Computed values

compound  symmetry  case  theory  remark  result
a shorted capacitor of wurtzite Al0.67Sc0.33N (0001) between Mo(110) electrodes  -  8 cation planes thick, ordered alloy with zigzag chains of the rarer cation, bcc Mo strained to fit the film, single domain, with 1/3 O added for each outermost cation at its top interface, polarized toward the top interface  RPBE on r2SCAN+rVV10 geometries  not checked against measurements; an interface reacted  ΔΦBn (top interface, vs. stoichiometric interface) -0.17 eV
alpha-aluminum(III) oxide  -  Ta interstitial (Ta_i), ground-state configuration along the migration path  r2SCAN meta-GGA  a rival form or path lies close; the supercell may bias an open shell's anisotropy; not checked against measurements  lowest principal value of the elastic dipole tensor for q = +2, EF = E_VBM (positive = expansive) 30.2 eV; second-largest principal value of the elastic dipole tensor Pij at q = +2 with the Fermi level at the valence band edge (positive sign for expansion) 33.1 eV; largest principal value of the elastic dipole tensor in charge state +2 with the Fermi level at the VBM (positive for lattice expansion) 50.0 eV
wurtzite cadmium(II) selenide  -  Bi on the Se site (BiSe), optimal growth conditions for doping, Bi at 0 eV and Se at -1.45 eV on a chemical-potential scale where the pure elements are 0  r2SCAN+rVV10 with HSE06 band edges  the defect may not keep this charge in a larger cell; an unsure finite-size correction; not checked against measurements  formation energy at the VBM for charge state +4 0.54 eV
BSG (Si30B8O72, B:Si = 4:15)  -  reaction B-O + HCl → B-Cl + H-O of one molecule with one B-O bond, attack at the B of one BO3 unit, 1.37 Å bond picked for low final-state energy, leaving O shared by 2 B with a bridging angle of 130°  rev-vdW-DF2 on r2SCAN+rVV10 geometries  barely checked against measurements; the glass is a bond-switching model; probably about 0.2 eV too low, to judge by coupled cluster on molecules  energy of the activated complex relative to the free gas and the bare glass 0.53 eV; barrier to reaction from the molecule's energetically most favourable state beside the bond 0.97 eV
Cl added to a regular As-As bond near the interface of Al2O3 on the As-terminated (001) face of In0.5Ga0.5As  -  1.2 Å below the upper Al2O3/As-terminated In0.5Ga0.5As(001) interface (interface 1), in the In0.5Ga0.5As  r2SCAN meta-GGA  one site in one model; shallow levels aren't counted; the passivant doesn't stay bonded at the defect; includes a wider rearrangement of the stack  charge state with the lowest formation energy at every Fermi level in the In0.5Ga0.5As gap -1 e
ZrO2:Tb (12.5 cat%) in the monoclinic P21/c phase with compensating V_O on 3.12% of sites  -  stress-free, Zr28Tb4O62 SQS supercell, one configuration  r2SCAN+rVV10  not checked against measurements  direction-averaged optical permittivity 4.74
the product complex of the gas-phase ligand exchange RuCl4 + AlH(CH3)2 → RuHCl3 + Al(CH3)2Cl  -  singlet  ωB97X-D3(BJ)  spin-contaminated  Cl–Al distance for the extra bond between the two reactants 2.29 angstrom; Mayer bond order (MBO) of the additional Cl–Al bond linking the reactants 0.59; Hirshfeld partial charge summed over the first reactant's atoms -0.07 e; magnitude of the summed atomic spin populations of the first reactant 0.00
otherwise H-covered Si(001)-2×1  -  reaction Si3H8(g) → Si3H7* + H* (dissociative adsorption) at neighbouring atoms of two dimers in one row (bare Si and bare Si), 2.36 nm² cell  rev-vdW-DF2//r2SCAN+rVV10  r2SCAN+rVV10 missed its lab check on barriers  activation energy with respect to the adsorbed reactant 0.11 eV; energy of the transition state above the separated reactants -0.66 eV; Ea,rev 2.01 eV; max(Ej − Ei) over all states i and later states j of the reaction path 0.11 eV
O vacancy near the interface of SiO2 on Si0.75Ge0.25(001) at its own lattice constant  -  3.1 Å from interface 1 in a-SiO2, coordinated by 2 Si  HSE06 hybrid DFT  one site in one model  net spin magnetic moment in charge state +1 1 Bohr magnetons; d(Si–Si), shortest across the vacancy in the +1 charge state 4.25 angstrom; largest Hirshfeld atomic magnetic moment, on Si, in charge state +1 0.67 Bohr magnetons
cubic indium monoarsenide  F-43m, no. 216  Bi on the As site (BiAs), 1e20 neutral defects per cm³ at 300 K, in the relaxation time approximation  HSE06 (partly with r2SCAN force constants) + T-matrix and Boltzmann transport  the same calculation in r2SCAN missed its lab check  upper cutoff frequency for 50% of the cumulative phonon thermal conductivity 0.93 THz; phonon mean free path ℓ at which the normalised accumulated κ is 50% 310 nm
the transition state of the gas-phase protolysis TaCp(CO)4 + PH3 → Ta(PH2)(CO)4 + CpH  -  singlet path  ωB97X-D3(BJ)  -  breaking tantalum–carbon bond distance 2.57 angstrom; bond order (Mayer) of the Ta–C bond undergoing cleavage 0.89; breaking hydrogen–phosphorus bond distance 1.74 angstrom; bond order (Mayer) of the H–P bond undergoing cleavage 0.43; bond-forming Ta···P distance 2.60 angstrom; Mayer bond order of the forming Ta-P bond 0.74
silicon vacancy (V_Si) in the vicinity of the Si(001)-HfO2 interface  -  3.0 Å into the Si from interface 2, the lower (001) face of Si against HfO2, at a site bonded to 4 Si  HSE06 hybrid DFT  one site in one model; one charge is only metastable; this method missed its lab check  E − Ev of Si for the vertical -2 → -1 transition 0.87 eV; E_rel (q: -2 → -1, after the vertical transition) 0.39 eV; configuration coordinate displacement ΔQ for the -1/-2 transition 3.5 amu^½ Å
amorphous In-Zn-O with In:Zn = 1:5  -  O atom (bonded to 1 In and 3 Zn; 3.70 Å from the defect) at interstitial H (charge -1; as a hydroxyl; nearest metals Zn at 2.0 Å, Zn at 2.3 Å, Zn at 2.5 Å, Zn at 2.5 Å and Zn at 2.8 Å)  HSE06 on r2SCAN geometries  such values missed their lab check; a learned potential made the glass; it may ionize in a larger cell; metals trap two of the electrons, and in HSE06 such forms are almost never as stable as charge +1  ¹⁷O QCC (C_Q) 1.72 MHz
amorphous InGaZnO4 with a low mass density of 5.53 g cm⁻³  -  H atom (neighbours Zn at 1.61 Å (which has 3 O), In at 2.13 Å (4 O); nearest O at 2.50 and 2.81 Å) at an O vacancy with one H 2.6 Å away (charge 0; as H on metal; the missing O was bonded to 1 Ga and 3 Zn; the metals nearest to the vacant site are Ga at 2.0 Å, Zn at 2.3 Å, Zn at 2.6 Å, Zn at 2.8 Å and Zn at 3.3 Å)  r2SCAN meta-GGA  not checked against measurements; a learned potential made the glass; the structure isn't a minimum in HSE06; it may ionize in a larger cell; this form is never the stable one in HSE06  ¹H isotropic hyperfine parameter a 24.3 MHz; ¹H hyperfine interaction along the principal axis of weakest coupling 23.0 MHz; principal hyperfine parameter Aii of ¹H (second largest in magnitude) 23.1 MHz; ¹H hyperfine interaction along the principal axis of strongest coupling 26.9 MHz
gas-phase dissociative electron attachment e⁻ + NbCl4(OiPr) → NbCl3(OiPr)⁻ + Cl  -  -  ωB97M-V//ωB97X-D3(BJ)  not checked against measurements  thermochemical reaction threshold ΔE(0 K) 1.14 eV
amorphous In-Zn-O with In:Zn = 2:1  -  O atom (bonded to 3 In and 1 Zn; 2.87 Å from the defect) at interstitial H (charge +1; as a hydroxyl; nearest metals Zn at 2.4 Å, Zn at 2.5 Å, Zn at 2.5 Å, In at 2.8 Å and Zn at 2.9 Å)  LAK on r2SCAN geometries  such values missed their lab check; a learned potential made the glass  ¹⁷O QCC (C_Q) -1.77 MHz
glassy MgSiO3  -  one H2O molecule, at one cell's bottleneck, in a ring of 1 Mg, 5 Si and 6 O atoms, centred 1.23 Å from the nearest atom of the undisturbed glass, closest contact H to O 1.51 Å, at the transition state  r2SCAN+rVV10  a learned potential made the glass; bonds of the glass change; for the intact gas, which may also react with the glass; one of the path's saddles is unconfirmed, so the barrier may be too low; a lower path may be missing  7th highest harmonic frequency of the guest (host atoms fixed) 470 cm^-1; 8th highest harmonic frequency of the guest (host atoms fixed) 460 cm^-1
amorphous In-Ga-Zn oxide (In:Ga:Zn = 2:1:3)  -  Zn atom (bonded to 4 O; 3.94 Å from the defect) at an O vacancy (charge 0; the missing O was bonded to 3 In; nearest metals In at 1.9 Å, In at 2.0 Å, In at 2.6 Å, Ga at 2.7 Å and Ga at 3.2 Å)  r2SCAN meta-GGA  such values missed their lab check; a learned potential made the glass  QCC C_Q for Zn-67 12.1 MHz; EFG tensor asymmetry 0.53
amorphous In-Ga-Zn-O (In:Ga:Zn = 1:1:2)  -  O atom (bonded to 2 Ga and 1 Zn; 3.16 Å from the defect) at an O vacancy with one H 3.7 Å away (charge -1; as H on metal; the missing O was bonded to 2 Ga and 1 Zn; the metals nearest to the vacant site are Zn at 1.4 Å, In at 1.9 Å, Zn at 2.3 Å, Ga at 3.0 Å and Zn at 3.3 Å)  HSE06 on r2SCAN geometries  such values missed their lab check; a learned potential made the glass; metals trap two of the electrons, and in HSE06 such forms are almost never as stable as charge +1  ¹⁷O QCC (C_Q) 5.47 MHz
non-crystalline Ta2O5 carrying 4.7 OH per nm² of surface  -  surface O atom (bonded to Ta, and to Al of the adsorbate; 1.2 Å below the adsorbate-free surface's top heavy atom) beside the adsorbed product of the step O-AlEt2* + H2O → O-AlEt(OH)* + C2H6 (earlier: AlEt3 monomer binds at O-H and loses Et as C2H6), adsorption density 0.79 nm⁻²  r2SCAN on r2SCAN+rVV10 geometries  one small patch, and a learned potential made the glass; the surface is metastable, as it has a lower form; the product may have lower forms  O Bader charge (ground state) -1.27 e; Bader charge of O with the core hole (hole charge included) -0.76 e
reaction Co(acac)3* → Co(CH3C(O)CHC(CH2)O)(acac)2* + H* on Si-terminated CoSi2(111) precovered with 2.0 N(CH3)2 per nm²  -  1.49 nm² cell, acac: acetylacetonate  harmonic transition-state theory on RPBE//rev-vdW-DF2  may be too fast, as any rise to the separated fragments isn't counted  log10 of the reactive uptake coefficient at 300 °C, excluding site blocking by the layer -37.0
amorphous In-Ga-Zn-O (In:Ga:Zn = 2:1:1)  -  In atom (neighbours O at 2.02, 2.11, 2.17, 2.17 and 2.39 Å; nearest metal In at 3.14 Å; 4.36 Å from the defect) at an O vacancy with one H 3.4 Å away (charge 0; as H on metal; the missing O was bonded to 3 In and 1 Zn; the metals nearest to the vacant site are Ga at 1.7 Å, In at 1.8 Å, In at 2.3 Å, Zn at 2.9 Å and In at 3.6 Å)  LAK on r2SCAN geometries  not checked against measurements; a learned potential made the glass; the isotropic part lacks core polarization; this form is never the stable one in HSE06  isotropic hyperfine constant A_iso of ¹¹⁵In 100 MHz; smallest-magnitude principal value of the ¹¹⁵In hyperfine tensor 98.0 MHz; intermediate-magnitude principal value of the ¹¹⁵In hyperfine tensor 98.0 MHz; ¹¹⁵In A-tensor principal value (largest by absolute value) 104 MHz
SiH3SiHSiH3 on Co/Si-terminated CoSi(100) + 3.2 Me-amd/nm² precoverage  -  1.56 nm² cell, Me-amd: N,N'-dimethylacetamidinate  optB88-vdW//rev-vdW-DF2  the same calculation in rev-vdW-DF2 missed its lab check on clean surfaces; the layer has a lower arrangement that the search missed  formation energy referenced to gas-phase SiH4 and H2 0.26 eV
a single Au adatom on Mo(110), with half a layer of O in threefold hollows (2×1)  -  unreacted with the surface  GGA-PBEsol  the same calculation in r2SCAN+rVV10 missed its lab check  energy released on adsorbing a free atom from vacuum (positive if exothermic) 3.24 eV